DFT results

Task: estimate the r2SCAN with spin–orbit coupling result for Ni5Sn5Ta4 (I-4, #82).
Answer: SOC-induced valence-band spin splitting 12 meV, valence-band spin-splitting coefficient α 0.17 eV Å, spin-orbit-induced spin splitting in the conduction band 0.00 meV and linear spin-splitting coefficient of the conduction band 0.07 eV Å

Task: estimate the r2SCAN with spin–orbit coupling result for C16H14MnN3O4 (P-1, #2).
Answer: SOC-induced valence-band spin splitting 0.00 meV, valence-band spin-splitting coefficient α 0.00 eV Å, spin-orbit-induced spin splitting in the conduction band 0.00 meV and linear spin-splitting coefficient of the conduction band 0.00 eV Å

Task: estimate the r2SCAN with spin–orbit coupling result for H4O6Rb2Te (C2/c, #15).
Answer: SOC-induced valence-band spin splitting 0.00 meV, valence-band spin-splitting coefficient α 0.00 eV Å, spin-orbit-induced spin splitting in the conduction band 0.00 meV and linear spin-splitting coefficient of the conduction band 0.00 eV Å

Q: What does r2SCAN with spin–orbit coupling give for Cu2SiTe3 (Fdd2)?
A: The SOC-induced valence-band spin splitting is 0.00 meV, the valence-band spin-splitting coefficient α is 0.32 eV Å, the spin-orbit-induced spin splitting in the conduction band is 39 meV and the linear spin-splitting coefficient of the conduction band is 0.76 eV Å.